First-principles data

| compound | symmetry | case | theory | remark | result |
|---|---|---|---|---|---|
| CaAl2O4 | P2_1/m | - | HSE | - | calculated energy gap 6.97 eV |
| FeCo3B4 | Pm | isolated Cu impurity | r²SCAN | - | Cu solution enthalpy 0.33 eV; solution enthalpy ΔH_sol of Cu at the solid solubility limit 0.33 eV; ΔV per Cu atom 0.5 Å³; enthalpy of solution at saturation relative to that from the pure element 0.00 eV |
| LiSc36In18N18 | P-6m2 | no spin | r²SCAN | - | cell volume per atom 17.1 Å³/atom |
| Zn7Ni8VO16 | R-3m | - | r2SCAN+U | - | magnetization M 0.00 μ_B/atom |
| CuVO3 | C2/c | - | r2SCAN+U | - | formation energy -1.77 eV/atom |
| chalcopyrite LiAlTe2 | - | (211) face | r2SCAN+rVV10 | - | γ_surf 0.58 J/m2 |
| YGaN2 | Pmc2_1 | - | a search for surface states (r2SCAN) | - | calculated energy depth to which empty surface states extend into the bandgap 0.00 eV; calculated intrusion of filled surface bands into the bulk gap 0.04 eV; calculated total extent of surface states into the band gap 0.04 eV |
| Ti6Co5Cu | Immm | - | r²SCAN | - | formation energy -0.34 eV/atom |
| Pb3Bi2Po2S4 | R-3m | (0001) face | r2SCAN+rVV10 | - | ionization potential (IP) 4.99 eV |
| Mg5Ag4 | P63/mcm | - | r²SCAN | - | cell volume per atom 18.7 Å³/atom |
| Pd8TcSe15 | P1 | - | r2SCAN+rVV10 | - | shear modulus of elasticity 20 GPa; tensile modulus 52 GPa |
| Ag2CdSiO4 | P1 | spin-unpolarized | r²SCAN | - | density 6.46 g cm⁻³; atomization energy per atom 4.33 eV/atom |
| Zn17MnW18N36 | P-3m1 | (10-10) face | r²SCAN | - | WF 3.77 eV |
| Mg2InPN4 | Pmn2_1 | - | a calculation of effective masses (r2SCAN on HSE06's structure, without spin-orbit coupling) | - | energy separation to the next band at the valence band maximum 0.61 eV |
| Li3BN2 | P42/mnm | - | r²SCAN | - | single-particle level of the hole polaron measured from the VBM 1.15 eV; STH binding energy 0.271 eV |
| cubic perovskite PbHfO3 | - | (310) face | r²SCAN | perhaps lowered by a distortion | γ_surf 1.02 J/m2 |